DFT results

LuLiSSe [R3̄m] was studied in r2SCAN, where its conduction-band effective mass equals 0.77 mₑ. Within r2SCAN, SrTiBr6 [R-3m] is found to have a conduction-band effective mass of 2.90 mₑ. CsAgF₂ (cesium silver fluoride) [R3̄m] was studied in PBEsol, where its conduction-band effective mass equals 0.91 mₑ. Within mBEEF, FrLuTe₂ (francium lutetium telluride) [P6₃/mmc] is found to have a conduction-band effective mass of 0.48 mₑ. Cd₂Zn₃STe₄ [R3m] was studied in HISS, where its conduction-band effective mass equals 0.17 mₑ. Bi₃SbTe₄Br₄ [Cm] was studied in r2SCAN+D4, where its conduction-band effective mass equals 0.52 mₑ. Within LDA, MgZnGe₂As₄ [I4̄] (remark: doubtful: the gap is so narrow that the bands may be inverted) is found to have a conduction-band effective mass of 0.03 mₑ. Within PBEsol, ScBSe₃ [R3̄c] is found to have a conduction-band effective mass of 0.73 mₑ. HgSnSe (mercury tin selenide) [P3m1] was studied in HISS (remark: doubtful: the gap is so narrow that the bands may be inverted), where its conduction-band effective mass equals 0.21 mₑ. RbNaPdC₂ (rubidium sodium palladium carbide) [P3m1] was studied in r2SCAN, where its conduction-band effective mass equals 0.37 mₑ. MgSiO₃ [Ibam] was studied in r2SCAN, where its conduction-band effective mass equals 0.50 mₑ. Within r2SCAN+D3(BJ), Y3BiS4Se2 [Pm] is found to have a conduction-band effective mass of 0.72 mₑ. Na₂Li₄AcScP₄ [C2/m] was studied in r2SCAN (remark: doubtful), where its conduction-band effective mass equals 0.56 mₑ. Within HISS+SOC, SnSb₂O₆ [C2/c] is found to have a conduction-band effective mass of 0.56 mₑ. CdZrSeO6 [P312] was studied in LDA+U, where its conduction-band effective mass equals 0.35 mₑ. Within PBEsol, KLiSnS₂ (potassium lithium tin sulfide) [C2/m] is found to have a conduction-band effective mass of 0.31 mₑ. Within PBEsol, ordered CdSe₀.₂Te₀.₈ [I4̄m2] is found to have a conduction-band effective mass of 0.05 mₑ. BaAgBr₃ (barium silver bromide) [C2/m] was studied in r2SCAN, where its conduction-band effective mass equals 0.35 mₑ. LiBaAlSb₂ (lithium barium aluminum antimonide) [I4̄m2] was studied in r2SCAN, where its conduction-band effective mass equals 0.31 mₑ. Within LDA, PbZn3SSe3 [Pmm2] is found to have a conduction-band effective mass of 0.27 mₑ. Within mTASK, Cs4MoWO4S4 [C2] (remark: doubtful) is found to have a conduction-band effective mass of 6.89 mₑ. ZnScInSSe₃ [P1] was studied in WC, where its conduction-band effective mass equals 0.83 mₑ. ZnIn3PTeSe3 [P1] was studied in LDA, where its conduction-band effective mass equals 0.08 mₑ. Be4SeO3 [P-43m] was studied in r2SCAN, where its conduction-band effective mass equals 0.44 mₑ.